hydroxylated wurtzite ZnO(0001), with 5.6 bridging OH per nm², surface Zn atom (bonded to 4 O; 1.3 Å below the adsorbate-free surface's top heavy atom; one of 3 alike) beside intact adsorbed SiH2I2, coverage 0.92 per nm² by r2SCAN ΔSCF on r2SCAN+rVV10 geometries (remark: its lab check passed, but had no case like this; the slab has an unscreened polarization field; at best metastable, as a reacted form is lower; a bond of the surface opens) -> core-hole screening contribution to the Zn 2p3/2 BE shift relative to the substrate signal 0.20 eV
reaction 3 Al(CH3CH(CH2)CH3)3(g) + 2 NiCp(NO)(g) → Ni2Al3(s) + 2 CpH(g) + 9 CH3C(CH2)CH3(g) + 7/2 H2(g) + 2 NO(g) by CCSD(T) with measured sublimation enthalpies and rev-vdW-DF2's formation energy of the solid -> reaction enthalpy at 298 K 4.21 eV
monoclinic P21/c Hf0.5Zr0.5O2 with 12.5% cation-site Ga doping and 3.12% of O sites vacant for charge compensation, -2% biaxial strain relative to the polar phase's (111) plane, lowest-energy orientation for this phase, one Hf14Zr14Ga4O62 SQS cell by r2SCAN+rVV10 (remark: the monoclinic phase is strongly distorted) -> effective number of nearest neighbors of O 3.2
initially bare ZrN(100), after adsorbing 1.2 Br per nm², 0.84 nm² cell by RPBE//r2SCAN+rVV10 -> E_vac − EF 3.50 eV, Φ(modified) − Φ(unmodified) 1.38 eV
amorphous gallium zinc oxide with an atomic Ga:Zn ratio of 5:1, O atom (bonded to 3 Ga; 3.39 Å from the defect) at interstitial H (charge +1; as a hydroxyl; nearest metals Ga at 2.3 Å, Ga at 2.4 Å, Ga at 2.5 Å, Ga at 2.6 Å and Ga at 3.4 Å) by r²SCAN (remark: not checked against measurements; a learned potential made the glass; includes a lasting rearrangement of the glass; without the cell's charged background, about 0.2 eV higher per unit of positive charge; with the core hole its sign may differ) -> O 1s binding energy shift in the initial-state approximation, relative to the O mean in the pristine film 0.03 eV, O 1s binding energy shift in the initial-state approximation, relative to the same atom without the defect 0.17 eV
rutile GeO2 (P42/mnm), Si on Ge's site next to a vacancy of Ge, charge -2, C1 symmetry by r²SCAN -> mean Si–O distance (defect Si to 6 O neighbours) 1.791 angstrom, net spin magnetic moment 2 μ_B
amorphous indium gallium oxide with an atomic In:Ga ratio of 2:1, O atom (bonded to 2 In and 2 Ga; 3.12 Å from the defect) at an O vacancy (charge 0; the missing O was bonded to 2 In and 2 Ga; nearest metals In at 1.7 Å, Ga at 1.7 Å, In at 2.1 Å, Ga at 2.9 Å and Ga at 3.6 Å) by r²SCAN (remark: not checked against measurements; a learned potential made the glass; includes a lasting rearrangement of the glass; with the core hole its sign may differ) -> O 1s binding energy shift in the initial-state approximation, relative to the O mean in the pristine film 0.69 eV, O 1s binding energy shift in the initial-state approximation, relative to the same atom without the defect -0.09 eV
bare TiN(100), C atom (bonded to 3 H and C) of intact adsorbed HNEtMe, coverage 0.86 per nm² by r2SCAN ΔSCF on r2SCAN+rVV10 geometries (remark: not checked against measurements; the hole is probably overscreened in this small cell) -> core-level C 1s binding-energy shift (relative to C bonded to 3 H and C in gaseous HNEtMe, after adding the adsorbate-free surface's work function) -1.44 eV, final-state (screening) part of the C 1s shift (relative to C bonded to 3 H and C in gaseous HNEtMe, after adding the adsorbate-free surface's work function) -2.25 eV
SiClF3 adsorbed on Si-terminated HfSi(210) (axes b < c < a) by detailed balance with unit sticking on rev-vdW-DF2 (remark: this method missed its lab check on binding energies) -> log10 of the rate constant for desorption in s⁻¹ at 200 °C 11.9, log10 of the rate constant for desorption in s⁻¹ at 300 °C 12.5, log10 of the rate constant for desorption in s⁻¹ at 400 °C 12.9
Ga atom dissolved interstitially in amorphous SiBCN with 8% H content, charge state q = +1, arithmetic mean over cells by r²SCAN (remark: the glass is a bond-switching model) -> QTAIM charge of Ga at the transition state of migration 0.68 e, distortion energy of the amorphous matrix at the saddle point for migration 0.14 eV
unmodified MgO (100) surface, ordered monolayer of the amine C4H11N (R-NH2 → RNH2*, R = butyl), 3.25 × 10¹⁴ molecules/cm², 2 per cell by r2SCAN+rVV10 on rev-vdW-DF2 geometries (remark: this kind of calculation missed its lab check; such changes were mostly too negative) -> work function shift ΔΦ on coating (vacuum-level step, excluding band bending) -1.10 eV
tetragonal (P42/nmc) Hf0.5Zr0.5O2 with Sc on 3.12% of the cation sites and H on 1.56% of the anion sites, stress-free, one quasi-random Zr16Hf15ScO63H cell by r2SCAN+rVV10 (remark: not checked against measurements) -> pseudocubic lattice parameter, shortest axis 5.062 angstrom, length of the middle pseudocubic axis 5.062 angstrom, largest of the three pseudocubic cell lengths 5.182 angstrom